Computed values

formula; space group; case; method; remark; result; measured
trigonal HfS4Sn; P-3m1; +1.5% equibiaxial strain in (0001), other strain components zero; r²SCAN+D3(BJ); -; calculated band gap 1.39 eV; -
Nb8AlGaGe2; P422; -; DFT (PBEsol); -; "density of states within about 0.4 eV of the Fermi level 0.723 states/eV per atom; shear modulus (Hill average) 98.37 GPa; Young's modulus (Hill average) 250.6 GPa; elastic constant C11 291.1 GPa; elastic constant C12 123.8 GPa; elastic constant C13 139.9 GPa"; -
monoclinic ordered Zn0.25Hg0.75Te0.25Se0.75; Cm; -; TASK; -; mean electron effective mass 0.04 electron masses; -
orthorhombic ordered K0.25Rb0.75HPo; Imm2; -; r2SCAN meta-GGA; -; volume 33.3 Å³ per atom; -
YTa2Ni2; I4/mmm; -; MACE-MPA-0 (machine-learned potential); -; lowest optical phonon at the zone centre (negative if imaginary) 50.21 cm⁻¹; -
hexagonal AgAsLi2; P6_3/mmc; -; DFT (PBEsol); -; bulk modulus 51 GPa; -
delafossite CuO2Y; R-3m; under uniaxial strain of +2% in the [11-20] direction; r2SCAN meta-GGA; -; volume 15.5 Å³ per atom; -
hexagonal Al2Ti; P6_222; in the TiSi2 lattice; r2SCAN meta-GGA; -; "mean distance to the nearest neighbour 2.557 Å; mean distance from the Al site to its 10 nearest neighbours 2.664 Å"; -
Pb4ZnS3Se2; I4mm; -; MACE-MPA-0 (machine-learned potential); -; volume 27.0 Å³ per atom; -
ZrCoZn; Cmcm; -1.6% uniaxial strain along [001]; r2SCAN meta-GGA; without LO-TO splitting; highest zone-center phonon frequency 262 cm⁻¹; -
tetragonal AlBi2Tl; I-42d; -; SevenNet-0 (machine-learned potential); -; "elastic constant C44 12.97 GPa; Poisson's ratio (Hill average) 0.371; longitudinal speed of sound in a polycrystal 2.405 km/s; transverse speed of sound in a polycrystal 1.090 km/s; elastic Debye temperature 108.3 K"; -
tetragonal GaMnNi2; P4/mmm; -; HSE06 hybrid DFT; doubtful: it relaxed to a cell whose proportions differ from the given one's by over 8%; calculated band gap 0.00 eV; GaMnNi2 (phase not stated): band gap 0 eV (metallic, no gap)